crystal; space group; system; functional; result
rocksalt HfN; #225; -; revTPSS; "near-Fermi-level density of states (DOS, window half-width ≈ 0.2 eV) 0.300 states/eV per atom; average Fermi velocity 10.99 10⁵ m/s"
Zn2SSe; #156; -; GGA-PBEsol; calculated lowest direct bandgap 1.470 eV
Pt5CoSi2Ge; #6; (001) in-plane biaxial strain of +2%; GGA-PBEsol; magnetic moment per atom 0.05 μ_B/atom
MgZnCl4; -; two-dimensional structure; GGA-PBEsol; electron affinity χ 2.96 eV